Computed values

| crystal | symmetry | system | theory | remark | result |
|---|---|---|---|---|---|
| orthorhombic BaH2SeI2 | Pnma | - | r²SCAN | - | density 4.33 g/cm³; energy above competing phases -2 meV/atom; cohesive energy 3.01 eV/atom |
| Lu2S2BrCl | Pmm2 | - | r2SCAN+D4 | - | density 5.46 g/cm³; energy above competing phases 1 meV/atom |
| tetragonal PtCeN | P4/nmm | - | r²SCAN | - | density 10.44 g/cm³; energy above competing phases 159 meV/atom; cohesive energy 5.96 eV/atom; states at Fermi level 0.20 per eV per atom |
| monoclinic Zn2MoO7Te | P21 | - | r2SCAN with independent particles and HSE06's gap, where absorption reaches 1 per μm | - | photon energy at which absorption reaches 1 per μm 4.80 eV |
| monoclinic OsZr5 | C2/m | - | r2SCAN+rVV10 | - | calculated band gap 0.00 eV |
| hexagonal CoMoP2 | P63/mmc | - | anisotropic Eliashberg theory in PBEsol | - | superconducting temperature by anisotropic Eliashberg theory 1.8 K |
| orthorhombic Sn2RbF5 | Imm2 | gap: G0W0, wavelength: 240, thickness: 500 | r2SCAN+rVV10 | - | calculated Kane energy of the transition across the least direct gap 3.62 eV |
| monoclinic Be2Na2O3 | C2/m | - | r²SCAN | without LO-TO splitting | highest zone-center phonon frequency 935 cm-1 |
| hexagonal Al3YC3 | P63/mmc | - | r2SCAN+rVV10 | - | net magnetic moment 0.00 μB/atom |
| orthorhombic FeAgSe2 | Pna21 | - | r²SCAN | - | largest atomic moment 3.45 μB; magnetisation 0.00 T; lead of parallel spins over the best other order -454 meV per magnetic atom |
| trigonal Ge2TeCl2 | P-3m1 | - | r2SCAN+rVV10 | - | net magnetic moment 0.00 μB/atom |
| RbCdScSe3 | Cmcm | - | HSE | - | calculated band gap 2.62 eV |
| TlAcTe2 | R3m | - | r2SCAN+rVV10 | - | density 7.07 g/cm³; energy above competing phases 58 meV/atom; cohesive energy 4.09 eV/atom |
| orthorhombic TiCs2N2 | Ibam | - | r²SCAN | - | volume 25.3 Å³/atom |
| Ga2AsS2 | P-3m1 | - | r2SCAN+rVV10 | - | density-of-states mass of the electrons 1.96 mₑ; electron mass in the lightest direction 0.39 mₑ; electron mass in the heaviest direction 0.65 mₑ; electrons' distance to the next band at their edge 0.39 eV; density-of-states mass of the holes 1.52 mₑ; hole mass in the lightest direction 0.28 mₑ |
| tetragonal HgLi3Se | P4/nmm | - | r2SCAN+rVV10 | - | calculated band gap 0.00 eV |